reaction Cu(hfac)(cod)* → Cu(hfac)* + cod* on Al-terminated θ-CuAl2(001) precovered with 15.9 Al per nm², 1.83 nm² cell, cod: 1,5-cyclooctadiene, hfac: hexafluoroacetylacetonate / optB88-vdW//rev-vdW-DF2 (remark: the same calculation in rev-vdW-DF2 missed its lab check on clean surfaces' barriers; the saddle has no imaginary mode on a rigid slab; the surface itself rearranges; it binds differently on the clean surface) / ETS(covered) − ETS(clean), both relative to the gas phase: -0.01 eV
reaction Mo((CH3)3CN)2Cl2* → Mo((CH3)3CN)2Cl* + Cl* on Mo(110) precovered with 5.7 CH3 per nm², slab cell with a surface area of 1.75 nm² / rev-vdW-DF2 (remark: this method missed its lab check on clean surfaces' barriers; the saddle has no imaginary mode on a rigid slab; the clean surface's value is doubtful) / ETS(covered) − ETS(clean), both relative to the gas phase: 3.17 eV
splitting of surface-bound SiHCl3 into adsorbed SiHCl2 and one chlorine adatom on the silicon-terminated (112) face of tetragonal MoSi2 precovered with 5.6 iodine atoms per square nanometer, slab cell with a surface area of 1.24 nm² / RPBE//rev-vdW-DF2 (remark: the barrier may be too high, as the path starts above the reactants' lowest state; the surface itself rearranges; the layer rearranges into a higher form than its reference, and a lower one may exist; the search may have missed a lower arrangement of the layer; it binds differently on the clean surface) / ETS(covered) − ETS(clean), both relative to the gas phase: 2.07 eV
the reaction AlCl3* → AlCl2* + Cl* on Al/Sc-terminated Al3Sc(111) precovered with 7.7 Br per nm², 1.16 nm² cell / RPBE//rev-vdW-DF2 (remark: the saddle has no imaginary mode on a rigid slab; it binds differently on the clean surface) / ETS(covered) − ETS(clean), both relative to the gas phase: 3.13 eV
the reaction Zn(C2H5)2* → Zn(C2H5)* + C2H5* on Ir(111) precovered with 1.9 hfac per nm², 1.61 nm² cell, hfac: hexafluoroacetylacetonate / optB88-vdW//rev-vdW-DF2 (remark: the same calculation in rev-vdW-DF2 missed its lab check on clean surfaces' barriers; the clean surface's cell may differ in width; further bonds break past the saddle; the top lies below the separated reactants or products) / ETS(covered) − ETS(clean), both relative to the gas phase: -0.10 eV
iodine transfer to the surface (SiH2I2* → SiH2I* + I*) on Si-terminated NbSi2(10-12) with an initial Si adatom density of 13.7 nm⁻², slab cell with a surface area of 1.53 nm² / rev-vdW-DF2 (remark: this method missed its lab check on clean surfaces' barriers; the layer has a lower arrangement that the search missed; it binds differently on the clean surface) / ETS(covered) − ETS(clean), both relative to the gas phase: 1.09 eV
cleavage of SiH2I2* into SiHI2* + H* on a CoSi2(111) slab terminated by Si and pre-covered by 3.4 acac per nm², 1.49 nm² cell, acac: acetylacetonate / RPBE//rev-vdW-DF2 (remark: the layer has a lower arrangement that the search missed; the surface itself rearranges; counts from the reactant's rearranged layer; the top may be too high, as its layer is in a higher form than the reactant's; the clean surface's cell may differ in width; the clean surface's value is doubtful) / ETS(covered) − ETS(clean), both relative to the gas phase: 1.90 eV
splitting of surface-bound WOF4 into adsorbed WF4 and one oxygen adatom on the silicon-terminated (112) face of tetragonal WSi2 precovered with 5.6 iodine atoms per square nanometer, slab cell with a surface area of 1.24 nm² / r2SCAN+rVV10//rev-vdW-DF2 (remark: the same calculation in rev-vdW-DF2 missed its lab check on clean surfaces' barriers; the layer has a lower arrangement that the search missed; the surface itself rearranges; the layer rearranges into a higher form than its reference, and a lower one may exist; may include a further rebuilding of the surface; DFT didn't follow the whole path; it binds differently on the clean surface; the clean surface's value is doubtful) / ETS(covered) − ETS(clean), both relative to the gas phase: 1.30 eV